the gas-phase silylation SnCl2 + Si2H6 → Sn(SiH3)Cl + SiH3Cl was studied in ωB97M-V//ωB97X-D3(BJ), where its Eckart tunneling correction factor for the highest transition state at 100 °C equals 1, its Eckart tunneling correction factor for the highest transition state at 200 °C equals 1, its Eckart tunneling correction factor for the highest transition state at 300 °C equals 1 and its Eckart tunneling correction factor for the highest transition state at 400 °C equals 1.